Computed values

Task: estimate the rev-vdW-DF2 result for the reaction SiH2SiH2* → 2 SiH2* on Ni-terminated δ-Ni2Si(100) (axes b < a < c) precovered with 13.4 Si per nm² (1.05 nm² cell) (remark: the barrier may be too high, as the path starts above the reactants' lowest state; the saddle has no imaginary mode on a rigid slab).
Answer: Si–Si separation in the transition state of the bond undergoing scission 2.63 angstrom, transition-state net Bader charge of the adsorbate 0.15 e and ΔE_ZPE‡ for the forward reaction -0.03 eV